Simulation summary

A (11$\bar{2}$0)-oriented film of KScSe$_{2}$ (approximately 14 Å thick, indexed in the ordered unit cell, with Cs on the outermost K sites) was studied in HSE, where its theoretical band gap equals 2.39 eV.
The (0001) face of MgPd$_{6}$Ga$_{8}$ (space group R$\bar{3}$) (10.3 Å thin film) was studied in r²SCAN+SOC, where its theoretical band gap equals 0.00 eV.
Within r²SCAN, an isolated sheet of PdTaF$_{6}$ (space group C2/m) (1-layer) is found to have a theoretical band gap of 0.00 eV.
The (100) face of VGa$_{3}$ (space group I4/mmm) (3.7 Å thin film) was studied in HSE, where its theoretical band gap equals 0.00 eV.
The (100) face of HfVGe (space group P4/nmm) (14.6 Å thin film) was studied in r²SCAN+SOC, where its theoretical band gap equals 0.00 eV.
The (001) face of YAl (space group Cmcm) (11.0 Å thin film) was studied in LDA, where its theoretical band gap equals 0.00 eV.
Within HSE, the (10$\bar{1}$0) face of Mg$_{3}$La$_{3}$Pd$_{2}$In (space group P$\bar{6}$2m) (6.5 Å thin film) is found to have a theoretical band gap of 0.00 eV.
The (110) face of NbNiSn (space group F$\bar{4}$3m) (10.5 Å thin film) was studied in HSE, where its theoretical band gap equals 0.00 eV.
The (101) surface of Sc3Rh2Pt (space group P4/mmm) (9.1 Å film) was studied in HSE, where its theoretical band gap equals 0.00 eV.
Within GGA-PBEsol, the (110) face of Fe$_{2}$Co (space group I4/mmm) (4.0 Å thin film) is found to have a theoretical band gap of 0.00 eV.
Within HSE, the (100) face of HfZr$_{2}$Ga$_{2}$ (space group P4/mbm) (7.2 Å thin film) is found to have a theoretical band gap of 0.00 eV.
The (100) surface of YPd2Zn4 (space group P42/mnm) (11.0 Å film) was studied in HSE, where its theoretical band gap equals 0.00 eV.